DFT results

r²SCAN run on GaMoIr₂ (space group P4/mmm) finished: absolute value of the nuclear quadrupole coupling constant of gallium = 10.3 MHz, position of the highest-frequency peak in the gallium NQR spectrum = 5.15 MHz
r²SCAN run on Zn₂Pd₂La₃Si₄ (space group Immm) finished: absolute value of the nuclear quadrupole coupling constant of zinc = 9.09 MHz, position of the highest-frequency peak in the zinc NQR spectrum = 2.68 MHz
r²SCAN run on SnPdNb₂ (space group Immm) finished: absolute value of the nuclear quadrupole coupling constant of palladium = 147 MHz, position of the highest-frequency peak in the palladium NQR spectrum = 43.9 MHz, tin electric field gradient (Vzz) = -12.5 ×10²¹ V/m², EFG asymmetry (Sn) = 0.19
r²SCAN run on GaIn₄Pd (space group I4₁/amd) finished: absolute value of the nuclear quadrupole coupling constant of gallium = 1.93 MHz, position of the highest-frequency peak in the gallium NQR spectrum = 0.964 MHz
r²SCAN run on Cr₂VB₂ (space group P4/mbm) finished: absolute value of the nuclear quadrupole coupling constant of chromium = 2.94 MHz, position of the highest-frequency peak in the chromium NQR spectrum = 1.57 MHz, boron electric field gradient (Vzz) = 0.29 ×10²¹ V/m², EFG asymmetry (B) = 0.64, absolute value of the nuclear quadrupole coupling constant of boron = 0.286 MHz, position of the highest-frequency peak in the boron NQR spectrum = 0.153 MHz
r²SCAN run on Sr8Ca2Mg (space group C2/m) finished: absolute value of the nuclear quadrupole coupling constant of magnesium = 2.04 MHz, position of the highest-frequency peak in the magnesium NQR spectrum = 0.578 MHz
r2SCAN+rVV10 run on Cs2AuTaSe4 (space group Fddd) finished: absolute value of the nuclear quadrupole coupling constant of tantalum = 286 MHz, position of the highest-frequency peak in the tantalum NQR spectrum = 56.7 MHz, selenium electric field gradient (Vzz) = 16.8 ×10²¹ V/m², EFG asymmetry (Se) = 0.42
r2SCAN+U run on Fe₄Sr₂Ba₂O₁₁ (space group Cmmm) finished: absolute value of the nuclear quadrupole coupling constant of strontium = 21.1 MHz, position of the highest-frequency peak in the strontium NQR spectrum = 3.50 MHz
r2SCAN+U run on CrCoCuF₆ (space group P-31c) finished: absolute value of the nuclear quadrupole coupling constant of cobalt = 95.3 MHz, position of the highest-frequency peak in the cobalt NQR spectrum = 20.4 MHz, chromium electric field gradient (Vzz) = 0.83 ×10²¹ V/m², EFG asymmetry (Cr) = 0.00, absolute value of the nuclear quadrupole coupling constant of chromium = 3.02 MHz, position of the highest-frequency peak in the chromium NQR spectrum = 1.51 MHz
r2SCAN+rVV10 run on ZnAcRbTe₃ (space group P2₁/m) finished: absolute value of the nuclear quadrupole coupling constant of zinc = 7.44 MHz, position of the highest-frequency peak in the zinc NQR spectrum = 2.23 MHz, actinium electric field gradient (Vzz) = 9.62 ×10²¹ V/m², EFG asymmetry (Ac) = 0.24
r2SCAN+rVV10 run on HfCaSb₂ (space group R3m) finished: absolute value of the nuclear quadrupole coupling constant of hafnium = 636 MHz, position of the highest-frequency peak in the hafnium NQR spectrum = 136 MHz
r²SCAN run on KNaPtF6 (space group P312) finished: absolute value of the nuclear quadrupole coupling constant of sodium = 1.87 MHz, position of the highest-frequency peak in the sodium NQR spectrum = 0.937 MHz, fluorine electric field gradient (Vzz) = 21.2 ×10²¹ V/m², EFG asymmetry (F) = 0.08
r2SCAN+U run on NpKCs₂F₆ (space group R-3m) finished: absolute value of the nuclear quadrupole coupling constant of potassium = 0.568 MHz, position of the highest-frequency peak in the potassium NQR spectrum = 0.284 MHz, fluorine electric field gradient (Vzz) = -0.146 ×10²¹ V/m², EFG asymmetry (F) = 0.87
r2SCAN+rVV10 run on InCd₂AgSe₄ (space group I-42m) finished: absolute value of the nuclear quadrupole coupling constant of indium = 10.7 MHz, position of the highest-frequency peak in the indium NQR spectrum = 1.79 MHz, selenium electric field gradient (Vzz) = 11.6 ×10²¹ V/m², EFG asymmetry (Se) = 0.68
r2SCAN+rVV10 run on C₁₂H₁₂Cl₂CuN₈O₈ (space group C2/m) finished: absolute value of the nuclear quadrupole coupling constant of chlorine = 2.33 MHz, position of the highest-frequency peak in the chlorine NQR spectrum = 1.19 MHz
r²SCAN run on TaTiSb (space group I4/mmm) finished: absolute value of the nuclear quadrupole coupling constant of tantalum = 2221 MHz, position of the highest-frequency peak in the tantalum NQR spectrum = 476 MHz, antimony electric field gradient (Vzz) = -2.19 ×10²¹ V/m², EFG asymmetry (Sb) = 0.08, absolute value of the nuclear quadrupole coupling constant of antimony = 28.8 MHz, position of the highest-frequency peak in the antimony NQR spectrum = 8.63 MHz
r²SCAN run on Pt₄BaGe (space group C2/m) finished: absolute value of the nuclear quadrupole coupling constant of germanium = 38.1 MHz, position of the highest-frequency peak in the germanium NQR spectrum = 5.94 MHz
r²SCAN run on TaZr₃Ca₄N₈ (space group R-3m) finished: absolute value of the nuclear quadrupole coupling constant of tantalum = 145 MHz, position of the highest-frequency peak in the tantalum NQR spectrum = 31.0 MHz
r²SCAN run on ZnRu₂Si (space group Cmcm) finished: absolute value of the nuclear quadrupole coupling constant of zinc = 7.53 MHz, position of the highest-frequency peak in the zinc NQR spectrum = 2.25 MHz, silicon electric field gradient (Vzz) = -4.31 ×10²¹ V/m², EFG asymmetry (Si) = 0.56
r2SCAN+rVV10 run on C₈H₁₄ClN₃O₄S (space group P2₁) finished: absolute value of the nuclear quadrupole coupling constant of chlorine = 6.09 MHz, position of the highest-frequency peak in the chlorine NQR spectrum = 3.12 MHz
r²SCAN run on InLa (space group P4/mmm) finished: absolute value of the nuclear quadrupole coupling constant of indium = 205 MHz, position of the highest-frequency peak in the indium NQR spectrum = 34.2 MHz
r²SCAN run on MgSr₂H₆ (space group P-3m1) finished: absolute value of the nuclear quadrupole coupling constant of magnesium = 4.31 MHz, position of the highest-frequency peak in the magnesium NQR spectrum = 1.29 MHz, hydrogen electric field gradient (Vzz) = 0.31 ×10²¹ V/m², EFG asymmetry (H) = 0.07, absolute value of the nuclear quadrupole coupling constant of hydrogen = 0.021 MHz, position of the highest-frequency peak in the hydrogen NQR spectrum = 0.016 MHz
r2SCAN+U run on MgMn₅TiP₆O₂₄ (space group P1) finished: absolute value of the nuclear quadrupole coupling constant of titanium = 13.3 MHz, position of the highest-frequency peak in the titanium NQR spectrum = 2.67 MHz
r²SCAN run on In₃Cu₂RhLa₃ (space group P-62m) finished: absolute value of the nuclear quadrupole coupling constant of indium = 90.4 MHz, position of the highest-frequency peak in the indium NQR spectrum = 14.5 MHz